Simulation summary

| crystal | symmetry | case | functional | remark | result |
|---|---|---|---|---|---|
| ordered Hf$_{0.5}$Zr$_{0.5}$O$_{2}$ | P-1, triclinic | W interstitial, chemically ordered alloy | hybrid DFT (HSE06) | a lower state may be missing; spin-orbit coupling matters here, and is left out; less sure for a partly filled d or f shell; the host's gap may be too narrow; this method missed its lab check | transition level above valence band (0/-2) 4.95 eV; transition level below conduction band (0/-2) 0.50 eV |
| adatom of Al on free-standing puckered monolayer SnSe | - | - | r²SCAN+rVV10 | one charge is never the lowest in HSE06 (negative U); such values missed their lab check | transition level above valence band (+1/0) 1.04 eV; transition level below conduction band (+1/0) 0.35 eV; transition level relative to the vacuum level (+1/0) -3.61 eV; transition level above valence band (0/-1) 1.16 eV; transition level below conduction band (0/-1) 0.23 eV; transition level relative to the vacuum level (0/-1) -3.49 eV |
| Y_Mo + H adatom pair in a suspended 2H-MoS$_{2}$ monolayer | - | - | rev-vdW-DF2 | an unsure charge correction; such values missed their lab check | transition level above valence band (-1/-2) 1.79 eV; transition level below conduction band (-1/-2) -0.07 eV; transition level relative to the vacuum level (-1/-2) -4.37 eV |
| HfO2 | Pca21 | La on Hf's site next to Mg on Hf's site, in its lowest form at each charge | hybrid DFT (HSE06) | its two charges lie on unlike sites or axes; not checked against measurements | transition level above valence band (0/-1) 0.97 eV; pressure coefficient of the transition level's height above the valence band (0/-1) -6 meV/GPa; pressure coefficient of the transition level's depth below the conduction band (0/-1) 15 meV/GPa |
| hexagonal germania | - | H interstitial, spin magnetic moments of 0 and 1 μB in charge states +1 and 0, respectively | hybrid DFT (HSE06) | one charge is never the lowest (negative U) | transition level above valence band (+1/0) 5.19 eV; transition level below conduction band (+1/0) 0.39 eV |
| β-gallium(III) oxide | - | pair made of Li replacing Ga and the H interstitial, Ga site type: 4 × O at mean 1.84 Å, spin polarization 1 μB at q = +2 and 2 μB at q = +1 | DD-r²SCAN | the same atoms are lower as another defect | transition level above valence band (+2/+1) 1.05 eV; transition level below conduction band (+2/+1) 4.49 eV |
| 4H-silicon carbide | - | pair made of a Si monovacancy and the H interstitial, charge-state-specific ground-state geometry | DFT (r2SCAN) | the spin is unsure; its two charges lie on unlike sites or axes; not checked against measurements | transition level above valence band (-1/-2) 1.94 eV; pressure coefficient of the transition level's height above the valence band (-1/-2) 5 meV/GPa; pressure coefficient of the transition level's depth below the conduction band (-1/-2) -3 meV/GPa |
| cubic diamond (carbon) | - | Cl at a substitutional site, spin magnetic moments of 3 and 2 μB in charge states 0 and -1, respectively | DD-r²SCAN | the spin is unsure | transition level above valence band (0/-1) 4.20 eV; transition level below conduction band (0/-1) 1.38 eV |
| single W atom inserted into an amorphous SiCN:H network with 21 at.% H | - | average of the lowest-energy sites of the cells | PBEsol on r²SCAN geometries | not checked against measurements; the glass is a bond-switching model; the guest binds to a flaw of the glass in some cells | transition level above valence band (+2/+1) 0.28 eV; transition level above valence band (+1/0) 0.70 eV |
| single La atom inserted into an amorphous SiCN:H network with 21 at.% H | - | average of the lowest-energy sites of the cells | r²SCAN+rVV10 on r²SCAN geometries | not checked against measurements; the glass is a bond-switching model; the guest binds to a flaw of the glass in some cells; inside a band | transition level above valence band (+3/+1) -0.09 eV |
| ordered In$_{0.25}$Al$_{0.75}$P | P-43m, cubic | Li replacing Al, chemically ordered alloy | DD-RSH-CAM | a charge may not be stable | transition level above valence band (+4/+2) 0.24 eV; transition level below conduction band (+4/+2) 2.31 eV |
| Ta$_{3}$N$_{5}$ (tantalum(V) nitride) | Cmcm, orthorhombic | Fe interstitial | hybrid DFT (HSE06) | a lower state may be missing; less sure for a partly filled d or f shell; this method missed its lab check | transition level above valence band (+3/+2) 0.48 eV; transition level below conduction band (+3/+2) 1.79 eV; transition level above valence band (+2/+1) 1.82 eV; transition level below conduction band (+2/+1) 0.45 eV |